Computed values

DFT (PBE) run on Sm3Ni2Cd in Fd-3m finished: lattice constant a = 12.99 Å
DFT (PBE) run on zirconium titanium niobium nitride (ZrTiNb2N4) in C2/m, #12, +2% uniaxial deformation along [100] finished: lattice constant a = 10.61 Å, unit-cell parameter b = 3.104 Å, unit-cell edge length c = 5.395 Å, mass density = 7.218 g/cc, mean NN distance = 2.176 Å, shortest bond length from Ti to its first coordination sphere = 2.147 Å
r2SCAN meta-GGA run on NaO3P in R-3c, #167, biaxial ε∥ = +1.5%, (0001) plane finished: lattice constant a = 5.419 Å, unit-cell edge length c = 15.95 Å, mass density = 2.505 g/cc, mean NN distance = 1.662 Å, shortest bond length from P to its first coordination sphere = 1.480 Å, maximum distance from P to its first-shell neighbors = 1.480 Å; vs lab value: unstrained NaO3P (amorphous): density = 2.48 g/cm³ (metaphosphate glass)
DFT (PBE) run on hafnium nickel silicide (HfNi2Si2) in I4/mmm, #139, biaxial ε∥ = -1.2%, (001) plane finished: lattice constant a = 3.708 Å, unit-cell edge length c = 9.811 Å, mass density = 8.668 g/cc, mean NN distance = 2.384 Å, shortest bond length from Si to its first coordination sphere = 2.264 Å, maximum distance from Si to its first-shell neighbors = 2.305 Å